Simulation summary

With HISS+SOC, we obtain for the (100) surface of In5P3Sb2 (C2) (19.4 Å film) a conduction band minimum below the vacuum level of 3.3 eV.
With DFT-HSE06, we obtain for the Bi1 Li1 Sn3 Te5 (11-20) surface (R3m, rhombohedral) (8.8-Å-thick slab) a conduction band minimum below the vacuum level of 3.7 eV.
With DFT-r2SCAN, we obtain for the La2 P1 Pt2 Sb1 (11-20) surface (P3m1, trigonal) (8.8-Å-thick slab) a conduction band minimum below the vacuum level of 3.6 eV.
Calculations on the (100) surface of MgZnO2 (Pmma) (19.1 Å film) with r2SCAN+D4 yield a conduction band minimum below the vacuum level of 2.2 eV.
Calculations on the Gd1 K1 S2 (11-20) surface (R-3m, rhombohedral) (4.0-Å-thick slab) with HISS yield a conduction band minimum below the vacuum level of 1.9 eV.
With DFT-PBEsol, we obtain for the Cu1 S1 Sc1 Se2 Sr1 (110) surface (Cmcm, orthorhombic) (11.2-Å-thick slab) a conduction band minimum below the vacuum level of 3.7 eV.
Calculations on the (100) surface of magnesium selenite (MgSeO3) (Pnma, orthorhombic) (11.8-Å-thick slab) with SCAN yield a conduction band minimum below the vacuum level of 3.2 eV.
With DFT-HSE06, we obtain for a (100) film of CuAsSe2 (about 8 Å thick (on the ordered crystal's own axes)) a conduction band minimum below the vacuum level of 4.4 eV.
With r2SCAN+D4, we obtain for the Br2 Cl4 Cs2 Te1 (100) surface (I4/mmm, tetragonal) (7.5-Å-thick slab) a conduction band minimum below the vacuum level of 3.7 eV.
Calculations on the Cd5 S1 Te4 (11-20) surface (R3m, rhombohedral) (9.0-Å-thick slab) with DFT (LDA) yield a conduction band minimum below the vacuum level of 4.2 eV.
With DFT-PBEsol, we obtain for the copper molybdate-III (010) surface (9.7-Å-thick slab) (remark: not the ground state) a conduction band minimum below the vacuum level of 6.5 eV.
Calculations on the In1 K1 S1 (001) surface (Cmcm, orthorhombic) (12.0-Å-thick slab) with TM yield a conduction band minimum below the vacuum level of 2.7 eV.
With HISS, we obtain for the Ba4 Br1 H1 N2 (11-20) surface (R-3m, rhombohedral) (6.0-Å-thick slab) a conduction band minimum below the vacuum level of 1.2 eV.
With r2SCAN+rVV10, we obtain for the Pb3 S2 Se1 (010) surface (C2/c, monoclinic) (19.0-Å-thick slab) a conduction band minimum below the vacuum level of 4.1 eV.
With MS-B86bl, we obtain for the As2 Cs3 Na2 Rb1 (11-20) surface (P3m1, trigonal) (13.5-Å-thick slab) a conduction band minimum below the vacuum level of 1.9 eV.
With DFT-HSE06, we obtain for the (110) surface of hafnium oxide (HfO2) (C2/m, monoclinic) (8.9-Å-thick slab) a conduction band minimum below the vacuum level of 2.0 eV. As measured, HfO2 (phase not stated) has an electron affinity of 2.7 eV.
Calculations on a free-standing 2D crystal of Cl1 Sb1 Se1 (P3m1, trigonal) (number of layers: 1) with r2SCAN+D3(BJ) (remark: doubtful) yield a conduction band minimum below the vacuum level of 4.4 eV.
Calculations on the (010) surface of Tl2PdHgCl6 (C2/m) (10.2 Å film) with HLE17 yield a conduction band minimum below the vacuum level of 6.3 eV.
With PBEsol+D3(BJ), we obtain for the (110) surface of Mg2SSe (I-42d) (6.1 Å film) a conduction band minimum below the vacuum level of 3.2 eV.
With DFT (LDA), we obtain for a free-standing 2D crystal of Ge1 Sb2 Se4 (R3m, rhombohedral) (number of layers: 1) (remark: doubtful) a conduction band minimum below the vacuum level of 5.7 eV.
Calculations on the (100) surface of LiBaBi (P4/nmm) (7.5 Å film) with DFT-PBEsol yield a conduction band minimum below the vacuum level of 2.4 eV.
Calculations on the (001) surface of Pb2STe (C2/m) (21.5 Å film) with r2SCAN+rVV10 yield a conduction band minimum below the vacuum level of 3.5 eV.
With DFT-r2SCAN, we obtain for the (100) surface of LaCoN3 (P-1) (12.1 Å film) a conduction band minimum below the vacuum level of 2.3 eV.
Calculations on a Ge_Sb center in a sheet of Bi1 Sb1 Se1 Te2 (1/7 substitution) with DFT-HSE06 (remark: doubtful) yield a conduction band minimum below the vacuum level of 5.3 eV.